Formula  Space group  Case  Functional  Result
Al1 Co7  Fm-3m, No. 225  +1.5% (001) biaxial strain  PBEsol  net spin moment 1.20 μB/atom
MnRhCoGe  F-43m  -  r2SCAN  vt (polycrystal) 2.930 km/s; Debye characteristic temperature from elastic data 417.7 K